Relaxed structures from a DFT study of these cases:
- an O vacancy with added H near the interface of amorphous La2O3 on amorphous SiO2
- an O vacancy near the interface of amorphous La2O3 on amorphous SiO2

They can include metastable forms and reference structures, such as a clean host or a free molecule. Learned potentials proposed many of the starting structures, and made any amorphous part.

A periodic cell (HLa36O123Si35, charge -1), relaxed in HSE06:
195
Lattice="11 0 0 0 11 0 0 0 26.0342" pbc="T T T"
O 1.344 5.463 0.015
Si 1.349 3.884 0.101
La 4.902 10.439 0.107
O 5.65 8.099 0.274
O 0.979 8.195 0.342
La 1.308 0.867 0.475
O 7.389 10.77 0.59
O 9.954 0.39 0.832
La 8.712 3.022 0.818
O 0.098 3.223 0.877
O 2.703 3.32 0.868
La 10.324 6.502 1.007
O 3.021 10.524 1.099
O 6.107 3.287 1.543
La 2.822 7.039 1.457
O 8.8 4.94 2.278
O 5.388 10.609 2.449
O 9.435 8.244 2.567
La 7.181 8.982 2.565
O 0.889 6.272 2.699
O 8.566 2.002 2.838
La 6.457 5.309 2.824
O 1.234 0.88 2.906
O 4.09 5.658 2.936
La 10.05 -0.001 3.288
O 3.087 8.358 3.333
La 6.331 1.566 3.421
La 2.676 3.8 3.38
La 3.122 10.648 3.487
O 4.049 2.193 4.079
O 6.415 7.425 4.071
La 9.51 3.816 4.351
La 10.924 7.505 4.386
O 7.919 10.159 4.445
O 6.887 3.978 4.532
O 0.921 3.606 4.896
O 0.34 9.771 4.872
O 10.032 1.56 5.03
La 4.011 7.111 4.98
O 3.541 4.848 5.591
O 6.309 1.37 5.749
O 9.903 5.718 5.678
La 1.144 1.425 5.853
O 1.758 7.296 6.022
O 2.941 10.724 5.984
La 5.284 3.415 6.181
La 7.455 8.478 6.155
La 8.44 0.91 6.507
La 1.444 5.061 6.751
O 5.227 8.127 6.871
La 1.171 9.319 7.083
O 9.478 8.177 7.339
O 8.741 3.092 7.493
La 4.755 10.54 7.526
O 10.675 0.269 7.657
O 1.519 2.764 7.713
O 7.33 10.208 7.666
La 8.91 5.755 7.923
O 6.154 4.864 8.078
O 4.963 1.933 8.235
O 10.943 5.223 8.604
O 2.865 9.697 8.591
O 2.916 5.316 8.832
La 4.857 6.661 9
La 10.545 2.739 9.107
La 7.027 2.915 9.17
La 9.299 9.74 9.19
La 3.171 2.881 9.363
H 5.162 9.098 9.751
O 8.86 1.325 9.948
O 8.595 4.389 10.072
La 1.213 5.938 10.478
O 0.264 9.01 10.467
O 1.144 3.616 10.704
La 2.585 9.755 10.83
O 2.582 1.162 10.873
O 3.11 7.261 11.098
O 5.931 6.523 11.166
O 6.516 2.443 11.488
O 4.12 3.777 11.503
O 8.438 9.953 11.468
La 6.483 8.766 11.689
La 8.029 5.411 11.952
La 8.536 1.213 12.164
O 4.912 10.471 12.334
Si 5.375 3.175 12.362
La 2.016 2.548 12.543
O 10.714 6.298 12.645
La 10.218 8.765 12.57
La 4.245 6.101 12.769
O 0.011 1.479 12.967
O 1.488 9.622 13.094
O 8.841 3.454 13.204
O 5.965 4.436 13.161
O 1.938 5.02 13.194
O 4.636 2.026 13.306
O 8.164 7.622 13.367
Si 4.758 0.415 13.603
Si 0.587 5.634 13.834
O 5.686 7.718 13.895
O 9.512 10.706 13.984
O 3.332 0.16 14.349
Si 10.598 0.807 14.393
Si 2.031 10.187 14.481
O 6.068 0.283 14.59
Si 7.126 7.747 14.612
Si 9.448 3.533 14.679
O 10.743 4.532 14.689
O 0.99 6.819 14.929
O 0.894 0.152 15.169
O 9.938 2.072 15.232
O 3.552 6.384 15.443
O 2.503 8.924 15.401
O 7.352 9.136 15.439
O 8.288 4.097 15.693
O 7.429 6.592 15.716
Si 2.244 7.381 15.758
Si 6.693 10.525 15.883
O 5.664 4.771 16.214
Si 7.265 5.141 16.374
Si 4.258 5.439 16.613
O 7.789 0.447 16.651
O 5.473 10.26 16.917
O 3.137 4.326 16.976
O 2.101 7.342 17.375
O 0.994 2.9 17.735
O 4.496 6.427 17.874
Si 8.293 1.173 17.995
O 7.63 5.171 17.973
O 9.902 1.357 18.081
O 7.582 2.611 18.199
Si 2.399 3.55 18.185
Si 3.347 7.443 18.417
O 3.928 8.924 18.541
Si 5.2 9.895 18.454
O 3.419 2.385 18.632
Si 10.769 2.555 18.741
O 9.789 3.839 18.907
Si 8.169 3.956 18.895
O 6.525 9.173 19.09
O 4.843 0.244 19.275
O 7.883 0.349 19.311
O 1.981 4.543 19.405
Si 3.783 1.329 19.794
O 2.869 6.952 19.851
Si 7.62 9.943 20.011
O 0.37 2.165 20.202
O 9.061 9.232 20.244
O 2.45 0.564 20.292
O 7.683 4.073 20.432
Si 2.521 5.547 20.548
O 4.427 2.198 20.999
Si 1.115 1.028 21.095
O 3.863 4.847 21.096
O 0.325 8.211 21.224
O 0.076 10.808 21.181
Si 10.268 9.427 21.334
O 6.869 10.208 21.407
O 1.497 5.945 21.746
Si 4.421 3.557 21.87
Si 7.484 3.82 22.012
O 2.857 8.114 22.238
Si 1.342 7.495 22.266
O 5.904 3.891 22.358
O 1.631 1.59 22.523
O 8.012 2.359 22.505
O 9.551 9.444 22.765
O 8.187 4.978 22.865
Si 6.309 10.12 22.887
O 4.76 9.701 23.032
O 3.524 3.348 23.196
Si 3.871 8.402 23.443
O 6.365 0.566 23.603
O 7.169 9.05 23.729
Si 2.462 2.223 23.777
O 4.888 7.216 23.817
O 0.845 7.771 23.771
Si 7.549 1.66 23.91
Si 8.748 8.719 23.938
O 8.982 7.146 23.957
Si 8.313 5.706 24.306
O 8.778 0.849 24.599
O 1.38 3.043 24.676
O 3.359 1.353 24.788
O 3.052 8.731 24.811
O 0.947 10.341 24.755
O 6.98 2.724 24.943
O 6.858 6.004 24.987
Si 1.349 8.837 24.961
Si 5.495 6.839 25.302
O 9.196 4.976 25.39
O 9.177 9.3 25.374
La 4.844 3.489 25.763
Si 8.819 10.814 25.901
O 4.524 5.766 26.004

A periodic cell (La36O124Si35), relaxed in r2SCAN:
195
Lattice="11 0 0 0 11 0 0 0 26.0342" pbc="T T T"
Si 1.369 3.908 0.012
O 4.604 5.791 0.052
La 4.896 10.482 0.06
O 5.725 8.133 0.251
O 0.908 8.204 0.298
La 1.332 0.887 0.417
O 7.409 10.828 0.528
O 9.956 0.454 0.807
La 8.712 2.978 0.817
O 0.114 3.316 0.849
O 2.729 3.359 0.786
La 10.315 6.42 0.88
O 2.995 10.452 1.067
La 2.807 7.111 1.335
O 6.039 3.284 1.465
O 8.771 4.911 2.226
O 5.374 10.631 2.436
O 0.939 6.155 2.538
O 9.477 8.202 2.458
La 7.273 9.076 2.457
La 6.371 5.388 2.61
O 1.252 0.997 2.846
O 8.483 2.014 2.927
O 4.029 5.742 2.903
La 10.101 0.122 3.263
La 2.557 3.96 3.278
O 2.747 8.321 3.341
La 6.163 1.701 3.386
La 3.056 10.626 3.475
O 6.336 7.471 3.854
O 3.809 2.266 4.159
La 0.153 7.596 4.154
La 9.34 3.952 4.387
O 6.766 4.106 4.415
O 8.074 9.981 4.537
O 0.448 9.844 4.712
O 0.829 3.936 4.9
La 4.008 7.174 4.925
O 10.199 1.702 5.013
O 3.57 4.983 5.634
O 9.299 6.168 5.575
O 6.386 1.469 5.664
La 1.347 1.692 5.678
La 7.599 8.031 5.853
O 3.015 10.755 5.944
O 1.729 7.374 6.024
La 5.311 3.515 6.217
La 8.5 0.789 6.332
O 5.389 8.133 6.751
La 1.523 5.192 6.864
La 1.348 9.515 6.99
O 8.777 3.018 7.46
O 10.538 10.977 7.635
O 1.529 2.807 7.686
La 4.951 10.478 7.702
O 6.281 4.898 7.995
La 8.66 5.571 7.987
O 8.475 7.955 8.039
O 4.957 1.967 8.229
O 7.362 0.074 8.252
O 10.914 5.325 8.626
O 2.861 9.864 8.631
O 2.957 5.404 8.841
La 4.94 6.761 8.996
La 7.118 2.453 9.137
La 10.586 2.86 9.191
La 9.253 9.886 9.255
La 3.202 2.916 9.384
O 5.253 9.059 9.733
O 8.601 4.315 10.086
O 9.146 1.309 10.209
La 1.231 6.103 10.483
O 0.277 8.567 10.623
O 1.188 3.682 10.729
O 2.628 1.186 10.894
La 2.795 9.761 10.874
O 6.212 6.529 11.069
O 3.266 7.262 11.153
O 6.561 2.309 11.509
O 4.206 3.767 11.5
O 8.537 9.809 11.533
La 6.397 8.822 11.652
La 8.075 5.261 12.05
Si 5.44 3.113 12.348
La 8.598 1.121 12.35
O 4.827 10.474 12.413
La 2.04 2.564 12.571
O 10.706 6.203 12.629
La 10.338 8.72 12.726
La 4.318 6.048 12.767
O 0.085 1.462 13.109
O 6.078 4.372 13.134
O 1.595 9.729 13.127
O 2.004 5.037 13.204
O 4.66 2.04 13.343
O 8.904 3.363 13.284
O 8.236 7.51 13.354
Si 4.787 0.438 13.681
Si 0.623 5.601 13.825
O 5.724 7.667 13.865
O 9.605 10.667 14.121
O 3.421 0.199 14.526
Si 10.685 0.783 14.536
O 6.181 0.296 14.553
Si 7.176 7.698 14.57
Si 2.123 10.211 14.557
O 10.822 4.489 14.714
Si 9.52 3.494 14.76
O 0.997 6.854 14.864
O 0.973 0.118 15.305
O 9.996 2.048 15.359
O 3.567 6.339 15.396
O 2.582 8.891 15.401
O 7.413 9.111 15.356
O 8.341 4.098 15.72
O 7.435 6.574 15.719
Si 2.273 7.351 15.724
Si 6.761 10.487 15.851
O 5.679 4.726 16.162
Si 7.273 5.121 16.371
Si 4.27 5.392 16.573
O 7.844 0.375 16.67
O 5.501 10.214 16.835
O 3.138 4.283 16.924
O 2.111 7.277 17.34
O 0.98 2.889 17.71
O 4.512 6.378 17.837
Si 8.306 1.132 18.016
O 7.605 5.149 17.972
O 9.915 1.311 18.122
Si 2.394 3.531 18.149
O 7.586 2.576 18.162
Si 3.365 7.405 18.376
Si 5.213 9.864 18.379
O 3.938 8.893 18.461
O 3.413 2.369 18.612
Si 10.773 2.538 18.74
O 9.775 3.812 18.911
Si 8.152 3.923 18.876
O 6.54 9.148 19.019
O 4.852 0.218 19.196
O 7.866 0.341 19.347
O 1.987 4.548 19.356
Si 3.788 1.288 19.748
O 2.909 6.944 19.83
Si 7.607 9.901 19.989
O 2.459 0.508 20.244
O 0.41 2.163 20.193
O 9.05 9.19 20.22
O 7.623 4.044 20.399
Si 2.547 5.53 20.51
O 4.439 2.142 20.971
O 3.889 4.806 21.042
Si 1.126 0.982 21.05
O 0.058 10.784 21.132
O 0.348 8.19 21.172
Si 10.27 9.39 21.294
O 6.82 10.105 21.381
O 1.533 5.927 21.721
Si 4.42 3.511 21.827
Si 7.466 3.812 21.982
Si 1.36 7.481 22.227
O 2.879 8.107 22.233
O 5.888 3.838 22.381
O 1.649 1.511 22.49
O 8.042 2.367 22.469
O 9.569 9.383 22.739
O 8.151 5.013 22.8
Si 6.325 10.073 22.887
O 3.494 3.323 23.145
O 4.771 9.685 23.117
Si 3.872 8.372 23.462
O 6.416 0.539 23.564
Si 2.459 2.175 23.728
O 0.829 7.771 23.723
O 7.193 8.998 23.725
O 4.887 7.177 23.835
Si 7.588 1.649 23.864
Si 8.778 8.689 23.938
O 9.027 7.113 24.044
Si 8.32 5.661 24.272
O 8.839 0.851 24.533
O 1.365 2.979 24.636
O 0.951 10.351 24.703
O 3.381 1.326 24.752
O 3.028 8.677 24.826
O 7.009 2.697 24.915
Si 1.317 8.834 24.918
O 6.878 5.966 24.989
O 9.197 4.853 25.309
Si 5.545 6.849 25.311
O 9.207 9.319 25.36
La 4.856 3.513 25.614
Si 8.851 10.842 25.848
O 1.391 5.484 25.866
